Calculated properties

| compound | symmetry | system | functional | remark | result | observed |
|---|---|---|---|---|---|---|
| Mg2HfZrO6 | P4/mmm | - | mBJ | doubtful | directionally averaged hole effective mass (harmonic mean) 1.820 m_0 | - |
| YScInN3 | P3m1 | - | DFT-PBE | doubtful | directionally averaged hole effective mass (harmonic mean) 0.545 m_0 | - |
| MgZnCl4 | P-4m2 | [110] axis strained uniaxially by -1% | DFT (LDA) | doubtful | directionally averaged hole effective mass (harmonic mean) 1.601 m_0 | - |
| Pb4SSe3 | Pmm2 | space group Pmm2 prior to optimization | MS2 | doubtful | directionally averaged hole effective mass (harmonic mean) 0.126 m_0 | - |
| CsRbCl2 | P4/mmm | - | PBE+D3(BJ) | doubtful | directionally averaged hole effective mass (harmonic mean) 1.706 m_0 | - |
| SnSi2C3 | I-4m2 | biaxial ε∥ = -2.4%, (001) plane | SCAN | doubtful | directionally averaged hole effective mass (harmonic mean) 0.436 m_0 | - |
| Cu2InScO4 | P-3m1 | biaxial ε∥ = +1.5%, (11-20) plane | GLLB-SC | doubtful | directionally averaged hole effective mass (harmonic mean) 2.731 m_0 | - |
| PbZnTe2 | P-4m2 | - | LAK | - | directionally averaged hole effective mass (harmonic mean) 0.453 m_0 | - |
| Sc2GeHfO6 | R-3 | at 3 GPa | rSCAN | - | directionally averaged hole effective mass (harmonic mean) 1.225 m_0 | - |
| PbGe2Te3 | Immm | - | GLLB-SC | doubtful | directionally averaged hole effective mass (harmonic mean) 0.080 m_0 | - |
| LiNbO3-type zinc metatitanate | R3c | - | DFT-PBE | - | directionally averaged hole effective mass (harmonic mean) 2.020 m_0 | - |
| wurtzite cadmium sulfide | P63mc | biaxial ε∥ = +2.4%, (11-20) plane | rSCAN | - | directionally averaged hole effective mass (harmonic mean) 0.379 m_0 | unstrained CdS (wurtzite, P63mc): hole mass = 0.8 m_e |
| BST50 | Fm-3m | uniaxial strain ∥ [111]: -4.5%, transverse dimensions constant | BLYP | - | directionally averaged hole effective mass (harmonic mean) 1.154 m_0 | - |
| defect chalcopyrite cadmium gallium telluride | I-4 | biaxially strained by +2% in the (100) plane, cell otherwise fixed | DFT-PBEsol | - | directionally averaged hole effective mass (harmonic mean) 0.196 m_0; strain energy 4.747 meV atom⁻¹; direction-averaged in-plane stress σip (positive for tension) 1.270 GPa | - |
| cubic SrSnO3 | Pm-3m | - | MS2 | doubtful | directionally averaged hole effective mass (harmonic mean) 1.034 m_0 | - |
| Cd4Mg2S5Te | P3m1 | - | DFT-PBE | - | directionally averaged hole effective mass (harmonic mean) 0.435 m_0; Voigt–Reuss–Hill shear modulus 16.87 GPa; Young's modulus (Voigt–Reuss–Hill average) 45.42 GPa; C11 76.96 GPa; C12 37.24 GPa | - |
| Ga2AlN3 | P3m1 | shear strain of +6.75% between the [1-100] and [0001] directions | DFT-PBE | - | directionally averaged hole effective mass (harmonic mean) 0.456 m_0; strain energy 15.78 meV atom⁻¹; τ_shear 6.675 GPa | - |
| perovskite calcium hafnate | - | biaxially strained by +1.5% in the (100) plane, cell otherwise fixed | DFT (LDA) | - | directionally averaged hole effective mass (harmonic mean) 0.812 m_0; strain energy 6.367 meV atom⁻¹; direction-averaged in-plane stress σip (positive for tension) 5.842 GPa | - |
| Sc2In2AlN5 | I4mm | [001] axis strained uniaxially by +0.8% | DFT-PBE | doubtful: the gap is so narrow that the bands may be inverted | directionally averaged hole effective mass (harmonic mean) 0.632 m_0 | - |
| Lu2GaScS6 | P-6m2 | - | DFT-PBEsol | - | directionally averaged hole effective mass (harmonic mean) 0.287 m_0 | - |
| Ba2MgS3 | P-6 | - | DFT-PBE | doubtful | directionally averaged hole effective mass (harmonic mean) 1.434 m_0 | - |
| WMoTe4 | P-6m2 | - | DFT (LDA) | doubtful | directionally averaged hole effective mass (harmonic mean) 1.389 m_0 | - |
| K3Mo2O7I | P63/mmc | - | DFT-PBEsol | - | directionally averaged hole effective mass (harmonic mean) 5.523 m_0; Voigt–Reuss–Hill shear modulus 8.38 GPa; Young's modulus (Voigt–Reuss–Hill average) 22.66 GPa; C11 31.90 GPa; C12 16.88 GPa | - |
| Ba2ZrTiO6 | P4/mmm | -1% uniaxial strain along [001] | DFT-r2SCAN | doubtful | directionally averaged hole effective mass (harmonic mean) 1.340 m_0 | - |
| tantalum pentoxide | Pmm2 | - | DFT-PBEsol | - | directionally averaged hole effective mass (harmonic mean) 1.839 m_0 | - |
| In2AlBN4 | Cm | - | DFT-PBEsol | doubtful | directionally averaged hole effective mass (harmonic mean) 1.428 m_0 | - |
| YSc2Ga2N5 | Imm2 | [001] axis strained uniaxially by +0.8% | r2SCAN+D3(BJ) | - | directionally averaged hole effective mass (harmonic mean) 0.448 m_0; strain energy 0.733 meV atom⁻¹; uniaxial tensile stress (negative in compression) 2.538 GPa | - |
| Ge5SiN8 | R-3m | biaxial ε∥ = +1.5%, (11-20) plane | DFT-PBE | doubtful | directionally averaged hole effective mass (harmonic mean) 0.797 m_0 | - |
| In2O3 | C2/m | +2% biaxial strain in the (100) plane, other dimensions held | DFT-r2SCAN | doubtful | directionally averaged hole effective mass (harmonic mean) 2.252 m_0 | - |
| Ti2SiO6 | C2 | uniaxial strain ∥ [001]: -3%, transverse dimensions constant | DFT-PBEsol | doubtful | directionally averaged hole effective mass (harmonic mean) 2.120 m_0 | - |
| Zn4GeSiO8 | I-4 | +1.2% shear strain between [001] and [100] | DFT-PBEsol | doubtful | directionally averaged hole effective mass (harmonic mean) 2.774 m_0 | - |
| GeSi5C6 | P3m1 | at 2 GPa | DFT-PBE | - | directionally averaged hole effective mass (harmonic mean) 0.611 m_0 | - |